Calculated properties

calcium- and titanium-codoped wurtzite GaN, with 8.33% and 8.33% of cation sites occupied, respectively, (0001) film, εxx = εyy = +2%, single SQS cell (Ga₄₀Ca₄Ti₄N₄₈) | DFT (LDA) (remark: the same calculation in r2SCAN+rVV10 missed its lab check) | ε∞,⊥ 6.31 | ε∞ (E ∥ c) 6.48
diamond cubic Si in Fd-3m, Zn on Si's site next to a vacancy of Si, in its lowest form at each charge | DFT-HSE06 (remark: the spin is unsure; it may have changed its form) | hydrostatic strain-induced shift in formation energy for charge state q = -2 at ΔV/V = -1.5%, with EF at the valence band maximum -220 meV | E_form(ε = -1%) − E_form(ε = 0), uniaxial σ ∥ [110], q = -2, EF = EV, lowest-energy orientation -295 meV
CH₃NH₂(a) → CH₃NH(a) + H(a) on NiAl(110)-Al/Ni | harmonic transition-state theory on r2SCAN+rVV10//rev-vdW-DF2 (remark: the same calculation in rev-vdW-DF2 missed its lab check on barriers) | log10 k_fwd (s⁻¹) at 200 °C 2.8 | log10 k_fwd (s⁻¹) at 300 °C 4.6 | log10 k_fwd (s⁻¹) at 400 °C 5.9 | log10 of the backward rate constant in site⁻¹ s⁻¹ at 300 °C and unit coverages 4.9 | log10 of the reactive sticking coefficient at 300 °C -2.1
cubic copper in #225, (111) cleavage with Ge replacing Cu atoms at the fracture plane, Ge areal density 4.52 nm⁻², i.e. 1 per 4 in-plane primitive cells, uncharged cell, interlayer spacing 2.06 Å at the cut | DFT-r2SCAN | energy per unit area to pull the two halves far apart without relaxation 2.541 J m⁻²
quartz (silica) in #154, vacancy–vacancy complex (V_Si–V_O), defect charge +1, electron spin 1/2, point symmetry ~C1 | PBEsol on HSE06 geometries (remark: this charge is never the stable one) | total net spin on oxygen atoms 1.00 electrons | total net spin on silicon atoms 0.00 electrons
Si₃₂P₄O₇₄ supercell representing PSG with Si/P = 8, one H2 molecule, lowest-energy interstitial site of one cell, centre 2.94 Å from the nearest pristine host atom, shortest contact with the host H···O 2.60 Å, static configuration | r2SCAN+rVV10 (remark: the glass is a bond-switching model) | Bader charge q_mol of the molecule 0.00 e | intramolecular bond length 0.746 Å | Δr_max of the host atoms 0.04 Å | strain energy of the glass network 0.00 eV
a-TiO₂ with a surface OH coverage of 4.1 per nm², reaction O-H* + RuCpEt(CO)2 → O-Ru(C5H5)(CO)2* + C2H6 (RuCpEt(CO)2 = dicarbonyl(cyclopentadienyl)(ethyl)ruthenium), surface cell area 1.46 nm², p = 10 Pa | transition-state theory on r2SCAN+rVV10 (remark: not checked against measurements; one patch of a glass that a learned potential made) | Arrhenius-form activation energy for release of the gaseous product from the surface at 250 °C 0.21 eV | base-10 logarithm of the Arrhenius A factor for release of the gaseous product from the surface, in s⁻¹, at 250 °C 14.3 | log10(k_des/s⁻¹) of the gaseous product at 250 °C 12.3
CHNH on the (111) surface of platinum | optB88-vdW//rev-vdW-DF2 (remark: the same calculation in rev-vdW-DF2 missed its lab check) | energy of formation from CH₄(g), NH₃(g) and H₂(g) 1.11 eV
a-In-Zn-O (cation ratio In:Zn = 1:1), O atom (neighbours Zn at 1.90 Å (which has 4 O), In at 2.10 Å (5 O), In at 2.12 Å (6 O); 2.37 Å from the defect) at interstitial H (charge -1; as H on metal; nearest metals In at 1.8 Å, In at 2.0 Å, In at 2.9 Å, In at 2.9 Å and In at 3.0 Å) | LAK on r2SCAN geometries (remark: such values missed their lab check; a learned potential made the glass; usually not the lowest form at this charge) | ¹⁷O quadrupolar coupling constant C_Q 5.01 MHz | electric-field-gradient (EFG) asymmetry η 0.27
otherwise bare amorphous InGaZnO₄ slab carrying 1.7 adsorbed HBr per nm², periodic surface cell, 1.16 nm² in area | r2SCAN+rVV10 (remark: a rebuilt layer, which a real surface needn't reach; one patch of a glass that a learned potential made) | initial mean Bader charge of surface Ga later bonded to 1 added Br 1.89 e | mean Bader charge of surface Ga bonded to 1 added Br, after modification 1.78 e | mean Ga–O back-bond length before modification, for back bonds that stay intact, surface Ga bonded to 1 of the added Br 1.881 Å | dbb(Ga–O), mean over intact back bonds, after modification, surface Ga bonded to 1 added Br 1.851 Å
amorphous HfO2 with 6.7 OH per nm², reaction HfCl4 → HfCl3* + Cl* at a full inhibitor layer of aniline (bound by aniline + OH* → C6H6N* + H2O; 4.2 per nm²), 1.19 nm² cell, gas at 10 Pa | transition-state theory on rev-vdW-DF2//r2SCAN+rVV10 (remark: not checked against measurements; an unconfirmed saddle; one patch of a glass that a learned potential made; other bonds change too; the product can fall back, so it assumes a further step that takes 1 s; with estimated vibrations) | log10 of the net rate per site in s⁻¹ at 150 °C, ignoring competing reactions -28.6 | log10 of the net rate per site in s⁻¹ at 250 °C, ignoring competing reactions -25.8 | log10 of the net rate per site in s⁻¹ at 350 °C, ignoring competing reactions -23.8
amorphous Si3N4 with 4.3 NH2 and 4.3 NH per nm², reaction N-[C2H6ClSi]* + Hf(NMe2)4 → N-Hf(NMe2)3* + [C2H6ClSi]NMe2 (Hf(NMe2)4 = tetrakis(dimethylamido)hafnium) at a full inhibitor layer of dichlorodimethylsilane (bound by SiMe2Cl2 + H* → SiC2H6Cl* + HCl; 2.6 per nm²), less one molecule per cell,, 1.16 nm² cell | optB88-vdW//r2SCAN+rVV10 (remark: not checked against measurements; a higher saddle may lie on the way; an unconfirmed saddle; its edge-sharing tetrahedra may be unusually reactive; one patch of a glass that a learned potential made; the slab has a lower form) | ETS relative to the separated reactants 1.91 eV | reaction barrier from the adsorbed state 3.05 eV
monoclinic gallium oxide, oxygen–hydrogen complex (Oᵢ–Hᵢ), charge -1, C1 but nearly Cs symmetry, local vibrational mode: the 2nd highest of 5, a bend or wag of H across its bond to O | DFT-r2SCAN | kinetic energy distribution (KED) fraction for the H atom in the defect 0.95
an isolated pair of neutral Ca and Ni atoms, lowest electronic state found, spin-unrestricted | scalar-relativistic r2SCAN | difference between the numbers of majority- and minority-spin electrons at 0.2 Å 2 | difference between the numbers of majority- and minority-spin electrons at 0.25 Å 0.00 | difference between the numbers of majority- and minority-spin electrons at 0.3 Å 0.00 | difference between the numbers of majority- and minority-spin electrons at 0.35 Å 0.00 | difference between the numbers of majority- and minority-spin electrons at 0.4 Å 2 | difference between the numbers of majority- and minority-spin electrons at 0.45 Å 2
AlN(0001) with every outermost Al atom capped, 75% by NH₂ and 25% by NH₃, reaction N-H* + HfCp(OMe)3 → N-Hf(OMe)3* + CpH (HfCp(OMe)3 = (cyclopentadienyl)trimethoxohafnium), surface cell area 1.00 nm², p = 10 Pa | transition-state theory on ωB97M-V//r2SCAN+rVV10 (remark: r2SCAN+rVV10 missed its lab check on sticking probabilities; a lower path may exist; the polar slab has an unscreened field; with estimated vibrations) | log10 of the net rate per site in s⁻¹ at 150 °C, ignoring competing reactions -19.4 | log10 of the net rate per site in s⁻¹ at 250 °C, ignoring competing reactions -16.7 | log10 of the net rate per site in s⁻¹ at 350 °C, ignoring competing reactions -14.9 | log10 of the net rate per site in s⁻¹ at 450 °C, ignoring competing reactions -13.6
Si(001)-(2×1):Cl with a single Ge atom directly beneath the reaction site, reaction H2(g) + Cl* → H* + HCl(g) (exchange with a surface group; the two bonds swap partners) at a surface Si atom, slab model with a 2.36 nm² lateral cell | HSE06-D3(BJ)//r2SCAN+rVV10 (remark: not checked against measurements) | energy barrier measured from the adsorbed state 2.01 eV | ETS relative to separated reactants 1.96 eV | Eb,rev referenced to the adsorbed products 1.39 eV
zinc-blende boron nitride, chlorine interstitial (Clᵢ) | DD-RSH-CAM (remark: this charge state isn't settled) | nearest-neighbor Cl-B distance (charge state +2) 1.62 Å
gaseous ZrF(NH2), name: amidofluorozirconium | CCSD(T)//ωB97X-D3(BJ) (remark: not checked against measurements; a ground state's spin is unsure) | IE_v 6.73 eV | AIE 6.50 eV | EA_vert 0.86 eV | adiabatic electron affinity 0.94 eV
MgO in Fm-3m, F on O's site next to a vacancy of Mg, in its lowest form at each charge | DD-r2SCAN (remark: the supercell may bias an open shell's anisotropy; not checked against measurements) | lowest principal elastic dipole moment at charge 0 (positive sign: defect expands the lattice) -0.8 eV | middle principal value of the elastic dipole tensor Pij at q = 0 (positive = expands the crystal) 3.7 eV | maximum eigenvalue of the elastic dipole tensor Pij for q = 0 (positive = expansive) 3.7 eV
RuAl in Pm-3m, (111) surface, 15.5 Å slab, relaxed in the 1×1 cell, cut between atomic planes 0.86 Å apart, with Ru outermost on one side and Al on the other, on the side cut with Ru outermost, for the Al atom 0.73 Å below the outermost atom | DFT-r2SCAN (remark: r2SCAN probably overstates the clean faces' magnetism) | outward relaxation relative to the bulk-terminated position -0.04 Å | magnitude of the lateral shift from the unrelaxed bulk position 0.00 Å | Bader charge 1.79 e | minimum Al-Ru distance 2.531 Å | on-site magnetic moment m 0.03 Bohr magnetons
germanium-I, hydrogen–fluorine complex (Hᵢ–Fᵢ), defect charge 0, lattice constants taken from experiment | DFT-r2SCAN | net Bader charge of one germanium atom located 0.0 Å from the centre of the defect 0.49 e | ⟨q_Bader⟩ over 3 Ge atoms at 2.4 Å from the defect centre 0.01 e | net Bader charge of one germanium atom located 3.4 Å from the centre of the defect 0.23 e | ⟨q_Bader⟩ over 3 Ge atoms at 3.6 Å from the defect centre 0.12 e | ⟨q_Bader⟩ over 3 Ge atoms at 4.2 Å from the defect centre 0.05 e | ⟨q_Bader⟩ over 3 Ge atoms at 4.6 Å from the defect centre 0.00 e
isolated neutral Zn–Pt atom pair, lowest state found, referenced to the free atoms | scalar-relativistic PBE0 (remark: not checked against measurements; lacks spin-orbit coupling, which matters here) | potential energy of interaction with the atoms 1.6 Å apart 9.278 eV | potential energy of interaction with the atoms 1.8 Å apart 2.042 eV | potential energy of interaction with the atoms 2 Å apart -0.641 eV | potential energy of interaction with the atoms 2.2 Å apart -1.378 eV
gas-phase reaction vtms → SiH(CH3)3 + C2H2, vtms: vinyltrimethylsilane, SiC5H12 | transition-state theory on ωB97M-V//PBE0-D3(BJ) with Lindemann falloff (remark: this method missed its lab check on main-group rates) | log10 of the rate coefficient in s⁻¹ at 300 °C with N₂ as bath gas at 100 Pa -20.5
L12 NbZn3 in Pm-3m | r2SCAN+SOC (remark: not checked against measurements) | electron-phonon coupling constant λ 0.189 | transport lambda from the Eliashberg transport spectral function, 2∫α²_trF(ω)/ω dω 0.227 | logarithmic average phonon frequency ω_log 18.5 meV
polar orthorhombic (Pca21) ZrO2 with Sr on 6.25% of the cation sites and compensating vacancies on 3.12% of the O sites, (001) film at 0% biaxial strain, one quasi-random Zr30Sr2O62 cell | r2SCAN+rVV10 | density 5.885 g/cm³ | effective polar phonon frequency 293 cm-1
rutile GeO2 in P42/mnm, Ga migration by the interstitial mechanism, path: the lowest for long-range travel along one line, charge +3 | DFT-r2SCAN (remark: a rival form or path lies close; not checked against measurements) | lowest principal value of the migration dipole tensor, P_saddle − ⟨P_ground⟩ with the ground state averaged over its orientations (positive when it dilates the lattice) -9.9 eV | middle eigenvalue of ΔP = P_saddle − ⟨P_ground state⟩, with ⟨ ⟩ the average over orientations (positive for lattice expansion) 1.0 eV | largest principal value of the saddle-point elastic dipole tensor relative to the orientationally averaged ground-state dipole tensor (positive for lattice expansion) 1.0 eV
SiGe (F-43m) with Ga on 6.25% of the Si sites (1.5×10²¹ cm⁻³), ordered alloy, periodic array of neutral dopants, at the undoped r2SCAN lattice | DFT-r2SCAN (remark: not checked against measurements) | spin-orbit-induced change in the band-filling energy Ev − EF of the undoped host at equivalent rigid-band hole doping 0.056 eV
tetragonal (P42/nmc) Hf0.5Zr0.5O2 with Ga on 3.12% of the cation sites and F on 1.56% of the anion sites, stress-free, one quasi-random Zr16Hf15GaO63F cell | HSE06 on r2SCAN+rVV10 geometries (remark: not checked against measurements) | calculated band gap (counting any defect levels) 6.0 eV
amorphous Al2O3 on amorphous InGaZn4O7, model's 7 O atoms bonded to three Zn and one In in the amorphous InGaZn4O7 in a stack | PBEsol on HSE06 geometries (remark: atoms' shifts narrowly missed their lab check; one small model of the interface) | mean initial-state O 1s core-level shift (CLS), referenced to the average BE inside the a-InGaZn₄O₇ -0.34 eV | lowest initial-state contribution to the oxygen 1s chemical shift from the mean peak position inside the amorphous InGaZn₄O₇ -0.59 eV | highest initial-state O 1s CLS from the average line in the interior of the amorphous InGaZn₄O₇ -0.05 eV
bare Co(0001), ordered monolayer of the sulfonic acid C8H18O3S (R-SO3H → RSO3* + ½ H2, R = octyl) | BEEF-vdW on rev-vdW-DF2 geometries (remark: not checked against measurements; a small difference, which magnifies errors) | reaction energy per additional molecule as coverage goes from 3.17 to 3.81 nm⁻² (negative if favourable) -0.6 eV | reaction energy per additional molecule as coverage goes from 3.81 to 4.76 nm⁻² (negative if favourable) -1.6 eV
Rh adatom on freestanding h-BN monolayer with a B vacancy, biaxially stretched by 6% | rev-vdW-DF2 on r2SCAN+rVV10 geometries (remark: the same calculation in r2SCAN+rVV10 missed its lab check) | Eb at the lowest-energy site, relative to the free atom (positive = bound) 9.12 eV | energy at the top of the pass-through barrier, relative to the atom far from the sheet -8.07 eV | most favorable site energy, adatom on the perfect sheet as reference -7.33 eV | energy at the top of the pass-through path measured from the adatom state on the pristine monolayer -6.28 eV
Ru(0001) (clean surface), C atom (bonded to 3 H and N; one of 8 alike) of intact adsorbed Mo(NMe2)4, coverage 0.99 × 10¹⁴ cm⁻² | PBEsol ΔSCF on r2SCAN+rVV10 geometries (remark: its lab check passed, but had no case like this) | BE(C 1s) relative to the Fermi edge with single-line experimental calibration 285.42 eV